Computed values

PtRh3V4 (Pmma) | r2SCAN | magnetic moment per atom 0.00 μ_B/atom
Fr2LiS4Ta (Fddd) | r²SCAN+rVV10 | S quadrupolar coupling constant CQ (absolute value) 1.47 MHz | position of the highest-frequency peak in the sulfur NQR spectrum 0.780 MHz
C10H15AuClOP (P-1) | r²SCAN+rVV10 shifted to the HSE06 gap | n (λ = 589 nm, E at 43° to b) 1.73 | refractive index at 589 nm in a direction 34° from the a axis 1.89 | n (λ = 589 nm, E at 23° to c) 1.95
TiNiPd2 (P4/mmm) | r2SCAN | titanium 3d occupation number per atom 2.7 | EF-referenced center of mass of the occupied Ti 3d partial DOS -3.20 eV | nickel 3d occupation number per atom 8.9 | EF-referenced center of mass of the occupied Ni 3d partial DOS -2.10 eV | palladium 4d occupation number per atom 9.2 | EF-referenced center of mass of the occupied Pd 4d partial DOS -4.27 eV
C6H11NO3S (C2) | r²SCAN+rVV10 | S quadrupolar coupling constant CQ (absolute value) 44.4 MHz | position of the highest-frequency peak in the sulfur NQR spectrum 23.6 MHz
Al11NO15 (P1) | r²SCAN + SOC | valence-band spin splitting 0.00 meV | spin splitting ΔCB 0.00 meV
Br7Cr2Cs2Rb (I4/mmm) | r²SCAN+U+rVV10 | electric field gradient (EFG) Vzz at cesium nuclei -0.07 ×10²¹ V/m² | cesium electric field gradient (EFG) asymmetry parameter 0.00 | Cs quadrupolar coupling constant CQ (absolute value) 0.0055 MHz | position of the highest-frequency peak in the cesium NQR spectrum 0.0012 MHz | electric field gradient (EFG) Vzz at rubidium nuclei 0.12 ×10²¹ V/m² | rubidium electric field gradient (EFG) asymmetry parameter 0.00
Bi2LaPt (P4/nmm) | r²SCAN+rVV10 | formation energy -0.79 eV atom⁻¹
NbRuTa2 (P4/mmm) | r2SCAN | elastic modulus c11 361 GPa | elastic modulus c12 192 GPa | elastic modulus c13 156 GPa | elastic modulus c33 354 GPa | elastic modulus c44 101 GPa | elastic modulus c66 91.3 GPa
Pt6TaV (P4/mmm) | r2SCAN | computed bandgap 0.00 eV
BRu2Si2Y2 (C2/m) | r2SCAN | formation energy -0.90 eV atom⁻¹
AgBaScSe3 (P21/m) | r²SCAN+rVV10 shifted to the HSE06 gap | RI (long-wavelength limit) 2.66 | high-frequency relative permittivity 7.09 | n at 589 nm 2.96 | long-wavelength birefringence 0.077 | birefringence at 589 nm 0.177 | energy at which direct absorption first reaches 1 per micrometre 2.06 eV
LaIrSn2 (Cmcm) | r2SCAN | N(EF) 0.32 per eV per atom
AuCuPd (I4mm) | r2SCAN | average volume per atom 14.6 Å³/atom
Ag2BaHfSe4 (I222) | r²SCAN+rVV10 | shortest Hf–Se bond length 2.52 Å | shortest Ag–Se bond length 2.56 Å | shortest Ba–Se bond length 3.40 Å
As2CaFeNi (I-4m2) | r2SCAN | iron 3d occupation number per atom 6.8 | EF-referenced center of mass of the occupied Fe 3d partial DOS -2.79 eV | nickel 3d occupation number per atom 8.9 | EF-referenced center of mass of the occupied Ni 3d partial DOS -2.02 eV | arsenic 4s occupation number per atom 1.7 | EF-referenced center of mass of the occupied As 4s partial DOS -11.89 eV
Bi4Sc2Sr3 (C2/m) | r²SCAN shifted to the HSE06 gap + SOC | computed absorption onset energy minus bandgap 0.34 eV | energy at which direct absorption first reaches 10 per micrometre 1.17 eV | α at 589 nm (direct transitions only) 32 per μm | limiting efficiency of a 0.5-micrometre-thick solar cell based on the direct absorption spectrum 13.7 %
Ba3Sb4 (Fdd2) | r²SCAN+rVV10 | elastic modulus c44 13.7 GPa | elastic modulus c55 12.0 GPa | elastic modulus c66 20.8 GPa
SrVO3Cl (Pnma) | r2SCAN | bulk/shear modulus ratio 2.24 | speed of sound (longitudinal) 5.10 km s⁻¹ | sound velocity vT (shear mode) 2.70 km s⁻¹ | mean sound speed 3.02 km s⁻¹ | Debye temperature 361 K | theoretical minimum κL 0.94 W/(m·K)
LaCrTaO6 (P-31c) | r²SCAN+U | mean Bader basin volume V_Bader of La 19.1 Å³ | mean Bader basin volume V_Bader of Cr 6.7 Å³ | mean Bader basin volume V_Bader of Ta 9.0 Å³ | mean Bader basin volume V_Bader of O 14.1 Å³
LaMgP2Pt2 (P-3m1) | r2SCAN | formation energy -1.16 eV atom⁻¹
CF2Ho2 (P-3m1) | r²SCAN shifted to the HSE06 gap | RI (long-wavelength limit) 2.47 | high-frequency relative permittivity 6.09 | n at 589 nm 3.09 | long-wavelength birefringence 0.247 | birefringence at 589 nm 0.850 | energy at which direct absorption first reaches 1 per micrometre 2.13 eV
BaGaAlO4 (C2) | r2SCAN | electric field gradient (EFG) Vzz at barium nuclei -13.1 ×10²¹ V/m² | barium electric field gradient (EFG) asymmetry parameter 0.51 | Ba quadrupolar coupling constant CQ (absolute value) 74.8 MHz | position of the highest-frequency peak in the barium NQR spectrum 39.0 MHz | electric field gradient (EFG) Vzz at gallium nuclei -3.19 ×10²¹ V/m² | gallium electric field gradient (EFG) asymmetry parameter 0.80
La3RhRu (P21/c) | r2SCAN | plasma frequency ωp 1.47 eV | rms band velocity at the Fermi level 2.13 ×10⁵ m/s | resistivity–mean free path product (ρλ) 52.5 ×10⁻¹⁶ Ω m² | smallest principal plasma frequency 1.25 eV | maximum plasma energy ħω_p 1.58 eV | ρλ along the most favorable axis 46.3 ×10⁻¹⁶ Ω m²